{"compound": "monoclinic BF13Sn5", "space_group": "P21/c", "method": "r2SCAN+SOC", "SOC-induced valence-band spin splitting [meV]": 0.00, "spin-splitting parameter α of the valence band [eV Å]": 0.00, "conduction-band spin splitting Δc [meV]": 0.00, "conduction-band spin-splitting constant α [eV Å]": 0.00}